Calculated properties

1. the reaction SiHI3* → SiI3* + H* on Si-terminated CoSi2(111): rev-vdW-DF2 (remark: the saddle is mainly another motion than the bond's breaking) Si-H distance in the transition state (breaking bond) 1.62 Å, magnitude of the transition state's imaginary frequency (rigid slab) 133 cm-1, net Bader charge on the adsorbate in the transition state -0.07 e, zero-point correction to the forward barrier -0.07 eV
2. gas-phase dissociative electron attachment e⁻ + SiMeCl3 → SiMeCl2⁻ + Cl: ωB97M-V//ωB97X-D3(BJ) (remark: not checked against measurements) thermochemical threshold energy at 0 K 2.59 eV
3. polar orthorhombic (Pca21) ZrO$_{2}$ with Ba on 3.12% of the cation sites and compensating vacancies on 1.56% of the O sites, unstressed, disorder represented by a single Zr$_{31}$BaO$_{63}$ quasirandom cell: r2SCAN+rVV10 effective coordination number of Ba 7.0, mean bond length of Ba 2.600 Å, effective coordination number of Zr 6.6, mean bond length of Zr 2.144 Å, effective coordination number of O 3.3, mean bond length of O 2.143 Å
4. non-crystalline InGaZnO$_{4}$, O atom (bonded to 2 In, 1 Ga and 1 Zn; 3.01 Å from the defect) at interstitial H (charge +1; as a hydroxyl; nearest metals Zn at 2.5 Å, Ga at 2.5 Å, In at 2.6 Å, Zn at 2.6 Å and In at 2.9 Å): DFT (r2SCAN) (remark: such values missed their lab check; a learned potential made the glass; includes a lasting rearrangement of the glass) quadrupole coupling C_Q of ¹⁷O -2.48 MHz, field-gradient asymmetry η 0.79
5. wurtzite GaN (space group P63mc), Ge migration by the vacancy mechanism, path: the lowest for long-range travel within one plane, on Ga's site, paired with a vacancy of Ga, charge -2: DFT (r2SCAN) (remark: a rival form or path lies close; not checked against measurements) lowest principal value of the saddle's elastic dipole less the ground state's orientation average (positive if it expands the crystal) -12.9 eV, middle principal value of the saddle's elastic dipole less the ground state's orientation average (positive if it expands the crystal) -5.9 eV, highest principal value of the saddle's elastic dipole less the ground state's orientation average (positive if it expands the crystal) 4.7 eV
6. a (100) superlattice of rutile TiO2 and ZrO2, 3 and 3 cation planes in turn, stress-free, space group P2: HSE06 on r2SCAN+rVV10 geometries (remark: not checked against measurements) calculated band gap 3.8 eV
7. TiN(111), with a full layer of O in the places of the next N, and H on one O in three, reaction O-H* + SiMe3(NMe2) → O-SiMe3* + HNMe2 (first ligand exchange), lateral cell area of 0.93 nm²: rev-vdW-DF2//r2SCAN+rVV10 (remark: r2SCAN+rVV10 missed its lab check on barriers; a higher saddle may lie on the way; the saddle covers only a later part of the step) activation barrier (from an intermediate) 1.49 eV, transition-state energy (relative to the separated reactants) 0.33 eV, reverse barrier (from the adsorbed products) 1.48 eV, overall barrier (largest rise from any state to a later one, desorption included) 1.49 eV
8. wurtzite AlN(0001) thin film sandwiched between NiSi$_{2}$(110) electrodes under short-circuit conditions, abrupt single-domain model, 8 cation planes across the film, NiSi$_{2}$ (Fm-3m fluorite) lattice-matched to the film by strain: PBEsol on r2SCAN+rVV10 geometries (remark: not checked against measurements; an electrode reconstructed) out-of-plane electric field in the film (negative if it opposes the polarization) 3.4 MV/cm
9. Ge (Fd-3m) with Al on 0.781% of the Ge sites (3.4×10²⁰ cm⁻³), periodic array of neutral dopants, at the undoped r2SCAN lattice, no spin-orbit coupling, conduction band edge taken at L: LAK on r2SCAN geometries (remark: not checked against measurements) Fermi level below the valence band edge 0.205 eV, Fermi level below the conduction band edge 0.942 eV
10. amorphous In-Ga oxide (In:Ga = 3:1), O atom (bonded to 2 In and 1 Ga; 2.47 Å from the defect) at interstitial H (charge -1; as H on metal; nearest metals Ga at 1.7 Å, In at 1.7 Å, Ga at 2.6 Å, In at 2.9 Å and In at 3.4 Å): LAK on r2SCAN geometries (remark: such values missed their lab check; a learned potential made the glass; usually not the lowest form at this charge; includes a lasting rearrangement of the glass) quadrupole coupling C_Q of ¹⁷O 5.52 MHz
11. rutile GeO2 (space group P42/mnm), Ru on Ge's site, in its lowest form at each charge: DFT (r2SCAN) (remark: not checked against measurements) relaxation volume (charge 0) 4.3 Å³
12. Bi single atom on defective free-standing 1H-MoS$_{2}$ monolayer with a four-atom vacancy (1 Mo + 3 neighbouring S) cut from the upper side, adsorbed from below: r2SCAN+rVV10 Bader charge of Bi 0.58 e, Hirshfeld moment of Bi 0.07 μB, net spin moment 1 μB, shortest Bi-Mo distance 2.85 Å